compound  space group  case  method  remark  result
BaP4Te2  Pnma  tellurium vacancy defect (Vac_Te), site 4c at 0.44 0.25 0.44  r2SCAN+rVV10 with HSE06 band edges  -  300 K emission peak width (FWHM) for capture of a VBM hole by the -2 charge state 0.38 eV
cubic Y2O3  Ia-3  nitrogen atom occupying an oxygen lattice site (N_O)  r2SCAN with HSE06 band edges  -  emission linewidth at 300 K for electron capture by the 0 charge state 0.64 eV
YB3O6  Ibam  zirconium atom occupying an yttrium lattice site (Zr_Y)  r2SCAN with HSE06 band edges  -  300 K emission peak width (FWHM) for capture of a VBM hole by the 0 charge state 0.73 eV
HfO2  Pca2_1  sodium atom occupying a hafnium lattice site (Na_Hf)  r2SCAN with HSE06 band edges  further charges may be stable  emission linewidth at 300 K for electron capture by the -2 charge state 0.71 eV
Ba2LaTaO6  P21/c  La on Ta's site  r2SCAN with HSE06 band edges  further charges may be stable  emission linewidth at 300 K for electron capture by the -1 charge state 0.47 eV
Al2SiTe  I-42d  tellurium-on-aluminum antisite (Te_Al)  r2SCAN+rVV10 with HSE06 band edges  -  300 K emission peak width (FWHM) for capture of a VBM hole by the -1 charge state 0.22 eV
V2O3(SeO3)2  P2_1/c  interstitial vanadium  r2SCAN+rVV10 with HSE06 band edges  further charges may be stable  300 K emission peak width (FWHM) for capture of a VBM hole by the +2 charge state 0.53 eV
Al7BN8  Cm  Zr on Al's site, site 4b at 0.34 0.24 0.17  DD-RSH-CAM  further charges may be stable  300 K emission peak width (FWHM) for capture of a VBM hole by the 0 charge state 0.70 eV
Zn2SnSiP4  I-4  arsenic atom occupying a silicon lattice site (As_Si)  r2SCAN with HSE06 band edges  -  300 K emission peak width (FWHM) for capture of a VBM hole by the 0 charge state 0.26 eV
2H-MoTe2  P63/mmc  Co on Mo's site  HSE06  -  emission linewidth at 300 K for electron capture by the 0 charge state 0.18 eV
In2GaF5  C2/c  Sn on In's site  r2SCAN+rVV10 with HSE06 band edges  further charges may be stable  300 K emission peak width (FWHM) for capture of a VBM hole by the 0 charge state 0.58 eV
triclinic NbS3  -  sulfur vacancy defect (Vac_S), site 2i at 0.38 0.38 0.19  r2SCAN+rVV10 with HSE06 band edges  -  emission linewidth at 300 K for electron capture by the +1 charge state 0.30 eV
alpha-Mg2V2O7  P2_1/c  interstitial magnesium (Mg_i)  r2SCAN with HSE06 band edges  further charges may be stable  300 K emission peak width (FWHM) for capture of a VBM hole by the +1 charge state 0.70 eV
ZnTiF6  R-3  F vacancy  r2SCAN with HSE06 band edges  -  300 K emission peak width (FWHM) for capture of a VBM hole by the 0 charge state 0.54 eV
cubic Dy2O3  -  chromium interstitial (Cr_i)  HSE06  further charges may be stable  300 K emission peak width (FWHM) for capture of a VBM hole by the +2 charge state 0.81 eV
HgP2  Pna2_1  phosphorus vacancy defect (Vac_P), site 4a at 0.01 0.73 0.15  r2SCAN with HSE06 band edges  further charges may be stable  emission linewidth at 300 K for electron capture by the 0 charge state 0.25 eV